Computed values

According to BEEF-vdW, hexagonal AlCuPtY3Mg3 (space group No. 174) has a reflectance at 589 nm of 66.45 %, a refractive index at 589 nm of 2.042, a 589 nm extinction coefficient of 3.886, a refractive index at 193 nm of 0.810 and a 193 nm extinction coefficient of 1.850.